Calculations on Si5Ta6 (space group Ibam) with DFT-r2SCAN yield a phonon-limited resistivity at 300 K along the best direction in r2SCAN of 69.05 μΩ cm.
With DFT-r2SCAN, we obtain for HfN3Ti2 (space group Immm) a phonon-limited resistivity at 300 K along the best direction in r2SCAN of 21.90 μΩ cm, a ratio of the highest to the lowest resistivity by direction in r2SCAN of 1.13, a phonon-limited resistivity at 77 K by Ziman's formula in r2SCAN of 2.50 μΩ cm, a rise of the phonon-limited resistivity with temperature at 300 K in r2SCAN of 0.408 % per K, a Drude lifetime of the electrons at 300 K in r2SCAN of 4.3 fs and a plasma energy in r2SCAN of 7.00 eV.
Calculations on NdRe2Ge2 (space group C2/m) with DFT-r2SCAN yield a phonon-limited resistivity at 300 K along the best direction in r2SCAN of 49.94 μΩ cm.